Relaxed structures from a DFT study of interstitial H near the interface of SiO2 on Si(001)

They can include metastable forms and reference structures, such as a clean host or a free molecule. Learned potentials proposed many of the starting structures, and made any amorphous part.

A periodic cell (H7O86Si166, charge +1), relaxed in r2SCAN:
259
Lattice="12.1738 0 0 0 12.1738 0 -0.3008 0.1299 29.8115" pbc="T T T"
O 0.969 8.331 0.012
O 5.979 6.074 0.113
Si 9.365 11.25 0.126
O 3.816 1.394 0.223
Si 2.465 8.951 0.411
Si 2.266 0.929 0.548
O 10.423 10.088 0.489
Si 4.49 5.555 0.647
Si 11.731 7.679 0.639
Si 7.12 10.57 0.641
Si 5.294 1.928 0.707
Si 11.915 3.914 0.737
Si 7.466 6.621 0.681
Si 9.567 3.288 0.897
O 9.888 0.303 1.029
Si 2.329 10.987 1.687
Si 3.525 7.345 1.832
Si 6.12 0.086 1.933
Si 7.209 8.593 1.942
Si 10.914 9.434 1.933
Si 1.122 2.441 1.956
Si 8.421 4.969 2.043
Si 12.109 5.872 1.991
Si 4.828 3.742 2.081
Si 9.668 1.401 2.226
Si 5.331 8.016 3.249
Si 0.521 10.424 3.171
Si 4.179 11.567 3.153
Si 2.924 3.148 3.323
Si 1.771 6.647 3.267
Si 9.045 9.1 3.34
Si 7.81 0.697 3.441
Si 6.651 4.292 3.419
Si 10.254 5.562 3.393
Si 11.589 1.791 3.457
Si 1.132 8.557 4.55
Si 3.552 1.228 4.569
Si 5.999 6.188 4.65
Si 4.758 9.813 4.637
Si 10.884 3.688 4.7
Si 2.372 4.926 4.731
Si 8.448 10.97 4.676
Si -0.042 12.118 4.729
Si 7.212 2.49 4.796
Si 9.659 7.351 4.767
Si 1.786 0.619 6.024
Si 5.337 1.845 6.027
Si 4.209 5.539 6.047
Si 11.529 7.981 6.026
Si 2.936 9.165 5.981
Si 6.601 10.381 6.019
Si 9.073 3.081 6.084
Si 0.527 4.316 6.054
Si 7.807 6.746 6.066
Si 10.266 11.567 6.053
Si 5.992 0.035 7.387
Si 9.675 1.239 7.405
Si 1.149 2.465 7.374
Si 4.784 3.688 7.39
Si 8.438 4.913 7.416
Si -0.067 6.146 7.397
Si 3.575 7.364 7.386
Si 7.211 8.572 7.416
Si 10.885 9.767 7.424
Si 2.364 10.976 7.388
Si 7.827 0.655 8.743
Si 11.5 1.868 8.748
Si 2.962 3.09 8.746
Si 6.612 4.282 8.762
Si 10.277 5.532 8.754
Si 1.759 6.735 8.754
Si 5.396 7.951 8.775
Si 9.048 9.159 8.778
Si 0.535 10.407 8.764
Si 4.177 11.587 8.755
Si -0.069 0.066 10.124
Si 3.569 1.261 10.1
Si 7.24 2.476 10.129
Si 10.902 3.702 10.11
Si 2.378 4.909 10.12
Si 6.005 6.104 10.134
Si 9.641 7.316 10.138
Si 1.13 8.561 10.096
Si 4.793 9.781 10.122
Si 8.439 11.013 10.107
Si 2.953 9.152 11.445
Si 1.75 0.681 11.488
Si 5.394 1.865 11.458
Si 9.073 3.121 11.481
Si 0.571 4.277 11.479
Si 4.19 5.496 11.514
Si 7.826 6.695 11.52
Si 11.484 7.937 11.456
Si 6.615 10.415 11.471
Si 10.259 11.652 11.462
Si 6.003 0.07 12.836
Si 9.685 1.318 12.843
Si -0.034 6.109 12.804
Si 3.575 7.36 12.834
Si 7.191 8.567 12.797
Si 10.823 9.779 12.757
Si 2.352 10.982 12.771
Si 1.186 2.491 12.915
Si 4.806 3.652 12.869
Si 8.455 4.884 12.937
Si 8.986 9.25 14.127
Si 0.479 10.38 14.066
Si 4.153 11.577 14.146
Si 7.827 0.782 14.177
Si 11.497 1.917 14.246
Si 10.383 5.506 14.212
Si 1.787 6.635 14.2
Si 5.387 7.996 14.188
Si 3.047 3.021 14.313
Si 6.584 4.24 14.292
Si 9.665 7.41 15.407
Si 1.318 8.603 15.359
Si 5.962 6.167 15.505
Si 8.374 11.109 15.461
Si -0.091 12.164 15.461
Si 2.502 4.891 15.646
Si 4.838 9.828 15.564
Si 3.605 1.115 15.651
Si 10.93 3.724 15.691
Si 7.15 2.421 15.773
H 0.252 8.323 16.508
Si 7.913 6.601 16.674
Si 1.791 0.128 16.832
Si 2.927 9.407 16.848
Si 6.467 10.974 16.826
Si 10.265 11.496 16.758
Si 8.884 3.575 16.926
Si 5.543 1.083 17.037
Si 0.668 4.384 16.992
Si 4.306 5.576 17.039
Si 10.883 8.446 17.106
O 8.316 5.1 17.178
O 10.663 10.002 17.366
O 2.304 10.828 17.352
O 0.356 5.858 17.641
H 4.798 4.347 17.73
H 10.029 0.231 17.909
O 7.871 7.682 17.901
O 1.265 0.822 18.206
O 3.07 8.428 18.158
O 6.89 10.189 18.218
O 1.039 3.422 18.264
O 9.206 3.093 18.457
O 11.155 7.822 18.558
Si 4.137 7.293 18.673
Si 7.022 8.693 18.839
Si 11.689 6.334 18.941
O 5.536 8.078 18.947
Si 1.58 2.134 19.086
O 10.402 5.4 19.082
Si 4.603 1.37 19.239
O 3.194 2.219 19.273
Si 9.639 4.101 19.662
O 4.31 12.032 19.808
O 3.714 6.671 20.112
O 5.63 2.137 20.226
O 0.467 6.406 20.217
O 7.83 8.797 20.226
O 0.776 1.976 20.481
O 8.361 4.628 20.459
O 10.706 3.345 20.562
H 2.128 11.015 20.603
O 6.034 5.704 20.84
O 8.012 1.471 21.105
O 8.697 11.132 21.124
Si 3.463 11.405 21.067
O 10.603 0.816 21.186
Si 11.53 2.154 21.241
Si 4.654 6.349 21.408
H 1.993 8.657 21.505
Si 6.56 2.024 21.55
Si 7.24 4.923 21.567
Si 8.107 9.689 21.554
Si 9.103 0.415 21.676
Si 0.558 6.925 21.749
O 4.175 10.093 21.689
O 1.843 7.863 22.023
O 11.338 7.684 22.051
O 3.341 0.363 22.213
O 6.726 3.508 22.171
O 5.04 7.7 22.196
O 3.949 5.242 22.345
O 6.697 9.819 22.317
O 9.186 9.027 22.535
Si 5.213 9.25 22.599
O 5.86 1.056 22.654
O 0.72 5.625 22.682
O 11.777 2.622 22.766
O 7.775 5.846 22.785
Si 4.334 1.135 23.229
O 3.9 2.683 23.177
O 9.963 4.556 23.21
Si 10.396 8.24 23.236
O 9.001 0.486 23.289
Si 3.85 4.227 23.603
Si 10.976 3.488 23.882
Si 8.959 5.644 23.873
O 9.763 7.023 24.103
Si 1.044 5.268 24.223
O 11.287 9.155 24.237
O 4.963 9.427 24.195
O 2.425 4.463 24.317
O 11.279 0.231 24.478
Si 9.821 0.91 24.61
O 4.235 0.442 24.692
O 5.023 4.511 24.688
O 10.047 2.502 24.755
O -0.125 4.291 24.786
O 1.683 11.995 24.968
O 1.116 6.64 25.055
O 4.801 7.049 25.131
O 8.393 5.112 25.279
Si 5.424 8.504 25.454
O 7.051 8.496 25.6
Si 0.208 12.159 25.621
Si 3.072 12.273 25.77
O 9.04 0.425 25.911
Si 4.936 5.62 25.867
Si 11.17 9.38 25.85
O 9.574 9.429 26.096
O -0.253 10.752 26.318
Si 1.104 7.37 26.496
O 2.249 8.515 26.505
O 0.304 1.322 26.575
O 11.851 8.134 26.649
Si 8.06 9.259 26.624
O 2.901 1.395 26.736
O 3.293 11 26.735
Si 7.745 5.067 26.752
O 3.663 5.265 26.776
O 6.275 5.739 26.753
O 7.436 10.74 26.838
O 4.808 8.972 26.88
O 7.453 3.543 27.186
Si 8.258 12.084 27.204
Si 3.312 9.473 27.258
Si 1.55 1.932 27.464
O 1.745 3.552 27.623
O 1.373 6.21 27.616
O 7.254 1.028 27.778
Si 2.47 5.01 27.825
O 8.726 5.862 27.773
O 8.164 8.458 28.021
Si 7.28 2.514 28.411
O 9.316 11.725 28.372
Si 8.738 7.146 28.797
O 3.015 9.378 28.848
O 1.268 1.215 28.893
H -0.155 4.285 29.141
H 6.033 10.484 29.21
O 5.89 2.622 29.253
O 3.16 5.153 29.288
O 10.267 7.421 29.33
O 8.559 2.795 29.354

A periodic cell (H7O86Si166, charge -1), relaxed in r2SCAN:
259
Lattice="12.1738 0 0 0 12.1738 0 -0.3008 0.1299 29.8115" pbc="T T T"
O 0.96 8.323 0.003
O 5.97 6.064 0.106
Si 9.35 11.247 0.116
O 3.804 1.386 0.215
Si 2.457 8.944 0.406
Si 2.253 0.921 0.546
O 10.41 10.087 0.482
Si 4.482 5.545 0.645
Si 11.721 7.674 0.638
Si 7.107 10.561 0.636
Si 5.282 1.917 0.707
Si 11.9 3.905 0.738
Si 7.456 6.613 0.681
Si 9.552 3.28 0.901
O 9.868 0.305 1.013
Si 2.316 10.977 1.684
Si 3.511 7.333 1.827
Si 6.106 0.074 1.933
Si 7.196 8.584 1.941
Si 10.9 9.429 1.929
Si 1.107 2.43 1.956
Si 8.406 4.961 2.045
Si 12.093 5.865 1.989
Si 4.815 3.731 2.08
Si 9.652 1.391 2.226
Si 5.316 8.001 3.248
Si 0.507 10.413 3.17
Si 4.165 11.554 3.155
Si 2.91 3.135 3.324
Si 1.756 6.636 3.266
Si 9.033 9.089 3.339
Si 7.796 0.684 3.443
Si 6.635 4.279 3.423
Si 10.24 5.551 3.397
Si 11.572 1.779 3.457
Si 3.535 1.214 4.572
Si 1.114 8.545 4.551
Si 4.739 9.795 4.636
Si 10.865 3.675 4.706
Si 2.354 4.912 4.731
Si 5.981 6.173 4.655
Si 8.432 10.957 4.68
Si 12.116 12.105 4.731
Si 7.195 2.475 4.801
Si 9.641 7.339 4.771
Si 1.769 0.604 6.029
Si 5.32 1.827 6.034
Si 11.512 7.967 6.031
Si 2.917 9.151 5.984
Si 6.581 10.359 6.019
Si 9.052 3.07 6.094
Si 0.511 4.301 6.059
Si 4.188 5.522 6.053
Si 7.788 6.732 6.073
Si 10.252 11.553 6.058
Si 9.658 1.225 7.412
Si 1.131 2.449 7.382
Si 4.761 3.668 7.397
Si 8.412 4.901 7.431
Si 12.089 6.131 7.404
Si 3.55 7.349 7.391
Si 7.191 8.555 7.425
Si 10.867 9.752 7.431
Si 2.343 10.96 7.394
Si 5.967 12.181 7.388
Si 7.805 0.624 8.737
Si 11.485 1.851 8.761
Si 2.941 3.07 8.761
Si 6.578 4.272 8.777
Si 10.258 5.518 8.762
Si 1.737 6.723 8.765
Si 5.369 7.938 8.782
Si 9.032 9.139 8.786
Si 0.518 10.388 8.775
Si 4.155 11.564 8.766
Si -0.089 0.046 10.139
Si 3.541 1.233 10.117
Si 7.212 2.442 10.111
Si 10.885 3.688 10.121
Si 2.354 4.894 10.13
Si 1.105 8.544 10.116
Si 4.766 9.761 10.142
Si 8.424 10.993 10.113
Si 5.96 6.099 10.154
Si 9.629 7.3 10.151
Si 1.726 0.645 11.517
Si 5.375 1.848 11.46
Si 9.04 3.076 11.458
Si 0.551 4.281 11.496
Si 7.8 6.673 11.514
Si 11.466 7.92 11.487
Si 2.925 9.135 11.474
Si 6.603 10.385 11.474
Si 10.248 11.608 11.479
Si 4.133 5.513 11.55
Si 9.668 1.287 12.834
Si -0.071 6.09 12.848
Si 7.2 8.546 12.803
Si 10.796 9.75 12.805
Si 2.296 10.942 12.82
Si 5.989 12.22 12.831
Si 1.164 2.481 12.912
Si 4.786 3.65 12.858
Si 8.424 4.833 12.893
Si 3.474 7.358 12.914
Si 4.137 11.556 14.137
Si 7.824 0.72 14.176
Si 11.478 1.898 14.241
Si 10.274 5.532 14.176
Si 5.376 7.97 14.152
Si 9.006 9.095 14.184
Si 0.453 10.301 14.153
Si 3.029 3.044 14.295
Si 6.569 4.231 14.271
Si 1.657 6.736 14.34
Si 8.392 11.023 15.435
Si 6.059 6.194 15.488
Si 9.979 7.424 15.509
Si 4.821 9.786 15.529
Si -0.114 12.146 15.458
Si 3.601 1.135 15.613
Si 10.914 3.742 15.62
Si 2.504 4.925 15.635
Si 7.153 2.397 15.738
Si 0.937 8.579 15.715
Si 8.097 6.642 16.583
Si 1.809 0.127 16.791
Si 2.879 9.37 16.77
Si 6.465 10.933 16.777
Si 10.234 11.512 16.777
Si 8.889 3.573 16.873
Si 0.659 4.368 16.942
Si 5.545 1.055 16.995
Si 4.361 5.598 16.997
O 8.309 5.087 17.106
O 2.46 10.879 17.273
O 10.608 10.107 17.539
O 0.352 5.819 17.629
H 4.825 4.371 17.715
Si 11.86 9.085 17.73
H 9.925 0.386 17.791
O 7.861 7.649 17.859
O 3.131 8.459 18.143
O 1.29 0.769 18.202
O 1.009 3.367 18.197
O 6.874 10.169 18.19
O 9.184 3.1 18.423
Si 4.179 7.315 18.639
O 11.256 7.864 18.617
H 0.646 9.766 18.629
Si 7.06 8.672 18.792
Si 11.648 6.336 18.877
Si 1.577 2.112 19.037
O 10.31 5.46 19
O 5.577 8.057 19.008
Si 4.6 1.37 19.192
O 3.189 2.221 19.244
Si 9.627 4.132 19.594
O 4.322 12.049 19.811
O 3.709 6.724 20.116
O 5.613 2.153 20.196
O 0.373 6.205 20.207
O 7.875 8.802 20.187
O 0.774 1.982 20.445
O 10.727 3.4 20.493
O 8.367 4.605 20.464
H 2.136 10.995 20.573
O 6.042 5.705 20.819
H 2.386 7.869 21.029
Si 3.459 11.398 21.041
O 10.583 0.864 21.149
O 7.991 1.477 21.087
O 8.703 11.147 21.114
Si 11.524 2.196 21.176
Si 4.675 6.357 21.384
Si 6.536 2.028 21.515
Si 7.24 4.91 21.548
Si 8.134 9.685 21.51
Si 9.097 0.436 21.645
Si 0.524 6.876 21.659
O 1.709 7.972 21.709
O 4.222 10.119 21.677
O 11.324 7.609 22.076
O 3.318 0.349 22.207
O 6.701 3.506 22.158
O 5.032 7.697 22.206
O 3.961 5.249 22.325
O 6.735 9.785 22.305
O 9.22 9.043 22.505
O 5.844 1.055 22.626
Si 5.237 9.256 22.575
O 11.765 2.652 22.715
O 0.776 5.635 22.666
O 7.756 5.832 22.781
Si 4.319 1.129 23.199
O 3.894 2.682 23.166
O 9.968 4.585 23.206
Si 10.393 8.226 23.223
O 9.007 0.51 23.265
Si 3.861 4.229 23.578
Si 10.987 3.505 23.847
Si 8.942 5.651 23.866
O 9.713 7.045 24.114
Si 1.066 5.276 24.201
O 11.288 9.136 24.231
O 4.988 9.434 24.18
O 2.449 4.474 24.317
O 11.281 0.234 24.463
Si 9.827 0.925 24.583
O 4.232 0.449 24.678
O 10.068 2.515 24.733
O 5.034 4.517 24.669
O -0.105 4.294 24.757
O 1.127 6.641 25.048
O 1.682 11.994 24.959
O 4.791 7.056 25.128
O 8.384 5.101 25.272
Si 5.427 8.509 25.439
O 7.054 8.487 25.601
Si 0.206 12.156 25.606
Si 11.173 9.371 25.838
Si 3.073 12.274 25.754
O 9.05 0.441 25.894
Si 4.933 5.621 25.85
O 9.58 9.422 26.1
O -0.254 10.748 26.302
Si 1.11 7.367 26.487
O 2.253 8.515 26.497
O 0.302 1.316 26.566
O 11.857 8.131 26.646
Si 8.063 9.258 26.618
O 2.898 1.392 26.727
Si 7.736 5.07 26.744
O 6.269 5.743 26.742
O 3.291 11.003 26.724
O 3.666 5.255 26.765
O 7.444 10.745 26.814
O 4.81 8.98 26.867
O 7.439 3.549 27.189
Si 3.313 9.476 27.25
Si 8.265 12.09 27.183
Si 1.547 1.925 27.456
O 1.742 3.547 27.612
O 1.379 6.208 27.608
O 7.256 1.03 27.756
Si 2.472 5.003 27.815
O 8.717 5.87 27.762
O 8.156 8.464 28.022
Si 7.271 2.51 28.407
O 9.31 11.724 28.361
Si 8.727 7.147 28.796
O 3.01 9.375 28.839
O 1.263 1.21 28.884
H -0.176 4.272 29.139
O 5.879 2.603 29.246
H 6.021 10.476 29.202
O 8.549 2.79 29.35
O 3.16 5.14 29.276
O 10.258 7.42 29.322

A periodic cell (H7O86Si166, net moment 1 μB), relaxed in r2SCAN:
259
Lattice="12.1738 0 0 0 12.1738 0 -0.3008 0.1299 29.8115" pbc="T T T"
O 0.975 8.322 0.009
O 5.982 6.064 0.111
Si 9.373 11.247 0.113
O 3.824 1.384 0.219
Si 2.471 8.944 0.413
Si 2.274 0.919 0.547
O 10.435 10.09 0.483
Si 4.493 5.546 0.648
Si 11.736 7.672 0.638
Si 7.129 10.563 0.634
Si 5.302 1.918 0.707
Si 11.923 3.906 0.739
Si 7.471 6.611 0.677
Si 9.575 3.282 0.899
O 9.889 0.306 1.011
Si 2.337 10.978 1.69
Si 3.531 7.337 1.834
Si 6.129 0.076 1.932
Si 7.218 8.585 1.937
Si 10.921 9.43 1.928
Si 1.131 2.432 1.956
Si 8.429 4.963 2.042
Si 12.116 5.865 1.99
Si 4.835 3.732 2.08
Si 9.676 1.392 2.223
Si 5.341 8.01 3.249
Si 0.528 10.414 3.173
Si 4.189 11.559 3.155
Si 2.933 3.139 3.326
Si 1.778 6.639 3.269
Si 9.053 9.092 3.336
Si 7.82 0.688 3.441
Si 6.658 4.284 3.418
Si 10.263 5.552 3.395
Si 11.597 1.779 3.455
Si 3.561 1.22 4.573
Si 1.14 8.548 4.553
Si 4.77 9.806 4.639
Si 10.894 3.675 4.7
Si 2.379 4.917 4.734
Si 6.009 6.18 4.65
Si 8.457 10.962 4.677
Si -0.033 12.108 4.733
Si 7.221 2.482 4.796
Si 9.668 7.344 4.766
Si 1.795 0.608 6.03
Si 5.347 1.839 6.031
Si 4.218 5.532 6.048
Si 11.536 7.972 6.029
Si 2.947 9.158 5.981
Si 6.613 10.374 6.023
Si 9.082 3.071 6.086
Si 0.536 4.304 6.059
Si 7.817 6.737 6.068
Si 10.274 11.557 6.057
Si 9.683 1.23 7.41
Si 1.159 2.454 7.383
Si 4.794 3.682 7.394
Si 8.449 4.903 7.419
Si -0.06 6.136 7.401
Si 3.587 7.359 7.387
Si 7.224 8.563 7.418
Si 10.893 9.758 7.429
Si 2.375 10.965 7.393
Si 6.005 12.203 7.391
Si 7.838 0.65 8.755
Si 11.507 1.858 8.757
Si 2.974 3.082 8.753
Si 6.624 4.273 8.767
Si 10.283 5.524 8.762
Si 1.769 6.733 8.751
Si 5.411 7.94 8.778
Si 9.058 9.148 8.786
Si 0.544 10.398 8.768
Si 4.194 11.574 8.757
Si -0.06 0.056 10.132
Si 3.588 1.246 10.102
Si 7.251 2.473 10.143
Si 10.909 3.694 10.12
Si 2.387 4.91 10.116
Si 6.023 6.095 10.139
Si 1.134 8.552 10.1
Si 4.812 9.768 10.128
Si 8.449 11.003 10.114
Si 9.651 7.308 10.152
Si 2.965 9.142 11.438
Si 1.767 0.674 11.486
Si 5.412 1.833 11.474
Si 9.08 3.127 11.503
Si 0.577 4.298 11.477
Si 4.204 5.484 11.506
Si 7.836 6.69 11.541
Si 11.491 7.933 11.473
Si 6.636 10.391 11.487
Si 10.268 11.636 11.471
Si 9.693 1.308 12.842
Si -0.027 6.113 12.836
Si 3.578 7.343 12.818
Si 7.219 8.558 12.836
Si 10.83 9.771 12.781
Si 2.353 10.967 12.764
Si 1.218 2.512 12.885
Si 4.816 3.632 12.859
Si 6.027 12.207 12.863
Si 8.478 4.896 12.974
Si 0.505 10.336 14.071
Si 4.151 11.541 14.148
Si 7.869 0.717 14.209
Si 11.524 1.956 14.189
Si 1.798 6.686 14.207
Si 5.375 7.983 14.176
Si 9.021 9.204 14.189
Si 3.062 3.026 14.318
Si 6.587 4.205 14.285
Si 10.386 5.565 14.284
Si 1.1 8.529 15.441
Si -0.046 12.212 15.353
Si 5.953 6.14 15.467
Si 8.443 11.061 15.535
Si 3.615 1.099 15.638
Si 2.51 4.917 15.631
Si 9.759 7.468 15.583
Si 4.747 9.768 15.581
Si 10.949 3.721 15.671
Si 7.159 2.372 15.762
Si 7.886 6.556 16.661
Si 10.428 11.522 16.747
Si 1.784 0.124 16.794
Si 2.76 9.343 16.849
Si 6.447 10.897 16.804
Si 8.9 3.528 16.89
Si 5.551 1.032 17.023
Si 0.674 4.403 16.972
Si 4.311 5.6 17.046
O 8.294 5.035 17.102
O 11.19 10.137 17.263
O 2.287 10.831 17.329
Si 10.452 8.704 17.497
O 0.34 5.873 17.608
H 4.794 4.376 17.754
H 10.153 0.25 17.9
O 7.578 7.429 18.002
H 9.158 9.156 18.024
O 1.239 0.838 18.154
O 1.056 3.444 18.246
O 2.97 8.405 18.191
O 6.844 10.095 18.193
O 9.221 3.094 18.438
Si 4.069 7.312 18.705
O 11.26 7.906 18.65
Si 11.677 6.37 18.897
Si 6.928 8.623 18.871
Si 1.571 2.135 19.045
O 10.348 5.465 19.001
O 5.398 8.159 19.104
Si 4.595 1.346 19.214
O 3.185 2.194 19.247
Si 9.643 4.145 19.607
O 4.311 12.02 19.812
O 5.606 2.135 20.208
O 0.42 6.275 20.205
O 3.642 6.671 20.163
O 7.792 8.764 20.23
O 0.76 1.981 20.441
O 8.361 4.636 20.432
O 10.727 3.413 20.517
H 2.117 11.006 20.589
O 6.022 5.708 20.812
O 10.572 0.856 21.131
O 7.987 1.46 21.084
H 2.383 7.952 21.14
O 8.685 11.123 21.104
Si 3.446 11.389 21.058
Si 11.512 2.188 21.184
Si 4.655 6.338 21.411
Si 6.539 2.021 21.524
Si 7.235 4.92 21.532
Si 8.099 9.675 21.535
Si 9.091 0.415 21.64
Si 0.526 6.898 21.691
O 4.191 10.101 21.692
O 1.687 8.013 21.803
O 6.714 3.508 22.137
O 11.297 7.593 22.072
O 3.33 0.351 22.209
O 5.014 7.691 22.208
O 6.706 9.798 22.334
O 3.97 5.228 22.361
O 9.197 9.028 22.508
O 5.852 1.058 22.642
Si 5.211 9.247 22.597
O 11.754 2.634 22.722
O 0.776 5.633 22.667
O 7.754 5.837 22.765
Si 4.327 1.12 23.217
O 3.892 2.669 23.19
O 9.955 4.575 23.201
Si 10.376 8.217 23.229
O 9.015 0.482 23.259
Si 3.857 4.212 23.615
Si 10.971 3.496 23.849
Si 8.93 5.644 23.861
O 9.702 7.036 24.119
Si 1.057 5.268 24.207
O 11.28 9.128 24.225
O 4.963 9.418 24.198
O 2.437 4.462 24.334
O 11.287 0.235 24.464
Si 9.826 0.911 24.581
O 4.24 0.428 24.686
O 10.048 2.504 24.726
O 5.029 4.492 24.704
O -0.121 4.289 24.753
O 1.687 11.989 24.962
O 1.118 6.634 25.052
O 4.805 7.037 25.132
O 8.363 5.096 25.263
Si 5.425 8.495 25.452
O 7.052 8.487 25.603
Si 0.211 12.153 25.608
Si 11.171 9.367 25.835
Si 3.077 12.262 25.761
O 9.046 0.424 25.887
Si 4.938 5.611 25.873
O 9.577 9.423 26.092
O -0.252 10.742 26.297
Si 1.104 7.359 26.494
O 2.251 8.502 26.509
O 0.308 1.309 26.573
O 11.852 8.127 26.645
Si 8.064 9.255 26.619
O 2.906 1.383 26.731
Si 7.742 5.064 26.746
O 3.294 10.989 26.729
O 3.664 5.262 26.783
O 6.272 5.734 26.766
O 7.444 10.739 26.827
O 4.809 8.96 26.881
O 7.457 3.541 27.189
Si 8.272 12.082 27.186
Si 3.314 9.463 27.257
Si 1.556 1.918 27.46
O 1.75 3.539 27.621
O 1.368 6.198 27.614
O 7.272 1.025 27.767
Si 2.468 5 27.828
O 8.734 5.865 27.754
O 8.169 8.458 28.021
Si 7.29 2.507 28.41
O 9.328 11.719 28.357
Si 8.742 7.141 28.79
O 3.02 9.373 28.848
O 1.277 1.202 28.89
H -0.151 4.275 29.142
H 6.037 10.477 29.205
O 5.899 2.607 29.25
O 3.157 5.145 29.291
O 10.271 7.414 29.326
O 8.569 2.792 29.352
